First-principles data

crystal & space group & case & expt. & theory & computed smallest direct gap [eV] \\
\hline
zinc-blende CdS & - & under uniaxial strain of +1% in the [110] direction & unstrained CdS (sphalerite, F-43m): band gap = 2.42 eV (298 K) & mBJ & 2.567 \\
AuK$_{5}$O$_{2}$Se & P4/mmm & - & - & GW (G0W0@HSE06) & 3.235 \\
Bi$_{3}$SbSe$_{2}$Te$_{4}$ & Pm & -1% equibiaxial strain in (010) & - & r²SCAN50 & 2.081 \\
Al$_{3}$As$_{6}$Ga$_{2}$In & P3m1 & under uniaxial strain of +0.8% in the [11$\bar{2}$0] direction & - & DD-r²SCANH & 1.354 \\